First-principles data

ScCu2Ga [#123] was studied in HSE12 (remark: without LO-TO splitting), where its maximum zone-center phonon frequency (no LO-TO splitting) equals 231 cm⁻¹. Within GFN1-xTB (tight binding), ordered Ga0.2Al0.8As [#119] (remark: without LO-TO splitting) is found to have a maximum zone-center phonon frequency (no LO-TO splitting) of 369 cm⁻¹. Al2CO [R-3m] (+2% biaxial strain in the (11-20) plane) was studied in LMBJ, where its calculated direct band gap equals 1.596 eV. CaAuAg3 [#107] was studied in GGA-PBEsol, where its heat of formation equals -0.23 eV atom⁻¹.